Calculated properties

La<sub>2</sub>Au<sub>4</sub>ZnGe<sub>3</sub> in P-4m2, no. 115 / r2SCAN meta-GGA / states at the Fermi level: 0.36 per eV per atom
Ba<sub>4</sub>Pd<sub>4</sub>Ga in P4<sub>2</sub>/n, no. 86 / r2SCAN meta-GGA / plasma frequency: 2.00 eV / rms Fermi velocity: 2.78 ×10⁵ m/s / resistivity times mean free path: 36.6 ×10⁻¹⁶ Ω m² / lowest plasma frequency: 1.96 eV / highest plasma frequency: 2.08 eV / resistivity times mean free path along best axis: 35.3 ×10⁻¹⁶ Ω m²
NpOCl<sub>2</sub> in Immm, no. 71 / HSE06 hybrid DFT / calculated band gap: 3.5 eV
La<sub>3</sub>Rh in Cmcm, no. 63 / r2SCAN meta-GGA / net moment: 0.1 μB per atom
YRuIr2B in P4/mmm / r2SCAN meta-GGA / interband ε2 (0.5 eV): 18 / interband ε2 (0.75 eV): 31 / interband ε2 (1 eV): 21 / interband ε2 (1.25 eV): 14 / interband ε2 (1.5 eV): 13 / interband ε2 (2 eV): 15
β-cadmium(II) oxalate / r2SCAN meta-GGA / nearest neighbours (C–O): 1.25 Å / nearest neighbours (Cd–O): 2.25 Å
C<sub>12</sub>H<sub>15</sub>BN<sub>2</sub> in P2<sub>1</sub>/m, no. 11 / r2SCAN+rVV10 / nearest neighbours (H–N): 1.06 Å / nearest neighbours (C–H): 1.08 Å / nearest neighbours (C–N): 1.34 Å / nearest neighbours (C–B): 1.62 Å
CsCdAsO<sub>4</sub> in R-3, no. 148 / r2SCAN shifted to the HSE06 gap / onset of direct absorption at 1 per μm: 4.93 eV / calculated onset above band gap: 0.82 eV / onset of direct absorption at 10 per μm: 5.29 eV / direct absorption at 589 nm: 0.00 per μm / efficiency of an ideal solar cell 0.5 μm thick by direct absorption: 0.0 %
LaNiNpO<sub>6</sub> in P-31c, no. 163 / r2SCAN+U / calculated band gap: 0.9 eV
TaCu<sub>3</sub>Po<sub>2</sub>Se<sub>2</sub> in Cmm2, no. 35 / r2SCAN+rVV10 shifted to the HSE06 gap / refractive index at 589 nm (along a): 3.83 / refractive index at 589 nm (along b): 3.55 / refractive index at 589 nm (along c): 3.50
SrPtCuIn<sub>5</sub> in Imm2, no. 44 / r2SCAN meta-GGA / calculated band gap with spin-orbit coupling: 0.00 eV
KInSiSe<sub>2</sub>S in C2/m, no. 12 / r2SCAN+rVV10 / energy above hull: 87 meV/atom / cohesive energy: 3.66 eV/atom / density: 3.68 g/cm³